Computed values

crystal; system; functional; work of adhesion to Pd(001) by r2SCAN+rVV10 [J/m²]
pyrochlore WO3; partner: Pd(001); r2SCAN+rVV10; 0.75